Task: estimate the DFT-r2SCAN result for LiNpHfS4 in Imma, orthorhombic.
Answer: neptunium 6d density of states at the Fermi energy per eV per neptunium atom 0.013, neptunium 5f density of states at the Fermi energy per eV per neptunium atom 0.18, hafnium 5d density of states at the Fermi energy per eV per hafnium atom 0.032 and sulfur 3p density of states at the Fermi energy per eV per sulfur atom 0.009

Q: What does DFT-r2SCAN give for CuMg31O32 in Pm-3m, cubic?
A: The magnetization is 0.020 T.

Q: What does DFT-r2SCAN give for Mo2IrPt in Pmmm, orthorhombic?
A: The average volume per atom is 15.0 Å³ per atom.

Task: estimate the DFT-HSE06 result for C6H18F4O2P2Si in P2_1/c, monoclinic.
Answer: computed energy gap 8.15 eV